At the r²SCAN level, CoFe2O4 (Fd-3m) (-3% biaxial strain in the (001) plane) shows a net magnetic moment of 1.86 μB per atom. As measured, unstrained CoFe2O4 (inverse spinel, Fd-3m) has a saturation moment per atom of 0.529 μB (extrapolated to 0 K).